Simulation summary

* orthorhombic Al4P3N (Amm2, #38): LDA (remark: without LO-TO splitting) highest Γ-point phonon frequency 562 cm⁻¹
* rhombohedral Co3CrSi4 (R3, #146): PET-OMat-S (machine-learned potential) c44 105.9 GPa
* rhombohedral HfAl2PbO6 (R32, #155): PBE (remark: doubtful: it includes the strain energy of another functional's geometry) E_f -2.56 eV atom⁻¹
* trigonal lithium hexafluorostannate (Li2SnF6) (P-31m, #162): PBE E_f -2.73 eV atom⁻¹
* Ge3BiSb5Te12, freestanding sheet: PBEsol EA 4.12 eV
* tetragonal Co2NiRu (P4/mmm, #123): PET-OMat-S (machine-learned potential) volume 11.7 Å³ per atom
* hexagonal Mn2YCsO6 (P-6m2, #187): PBE crystallographic density Dx 5.365 g cm⁻³, avg. NN distance rNN 2.092 Å, lattice parameter along the a axis 5.601 Å, lattice constant c 4.872 Å, mean distance between the cesium site and the 12 closest atoms 2.911 Å
* rhombohedral Ni2PtFe2 (R-3m, #166): LDA net magnetization 1.38 μ_B/atom